First-principles data

A freestanding sheet of AlCl3 (C2/m, no. 12) (1L) was studied in r²SCAN+D4 (remark: doubtful), where its harmonic mean of the directional hole effective masses equals 1.914 m₀.
ordered NiGe0.5Si0.5 (110) (Pmm2, no. 25) (t_film = 4.6 Å) was studied in PW91, where its work function Φ equals 4.8 eV.